[PBEsol ΔSCF on r²SCAN geometries] Ru(0001)/a-SiO₂/Ru(0001) stack with 1.1 extra O atoms per nm², Ru atom (bonded to 1 O at 1.93 Å and 9 Ru at 2.55 to 2.77 Å; bonded to the added O; 4.1 Å into the electrode from the electrode's other outer plane) at interstitial O (3.5 Å into the electrode from the electrode's outer plane) in a stack (remark: atoms' shifts narrowly missed their lab check; one small model of the interface): Ru 3d XPS binding energy difference (solid vs. Fermi level minus gas-phase RuO₄ vs. vacuum level) = -14.38 eV, ΔEB(Ru 3d) relative to the electrode-interior average without the defect = 0.21 eV, initial-state (IS) core-level shift ΔEIS of Ru 3d, with the mean binding energy inside the electrode of the defect-free system taken as zero = 0.23 eV, screening contribution to the Ru 3d binding-energy shift, referenced to the average inside the electrode of the defect-free stack = -0.02 eV